Simulation summary

[mBEEF] MgO8Zn7 [Cm, no. 8], neutral vacancy on the O sublattice (VO) (site 8 of 8), 32-atom simulation cell, with respect to the elemental phases (remark: doubtful: it includes the strain energy of another functional's geometry): formation energy = 4.2 eV
[DFT (r2SCAN)] CuNiP [F-43m], Zn substituting for Ni, 1 in 8: energy of substitution = 0.6 eV